First-principles data

r²SCAN predicts that Ba$_2$O$_6$PaTm (Fm-3m, #225) (remark: 4f moments left out) has a net spin moment of 0.00 μB/atom.

r2SCAN+rVV10 gives MgSi(OH)6 (R3) a net spin moment of 0.00 μB/atom.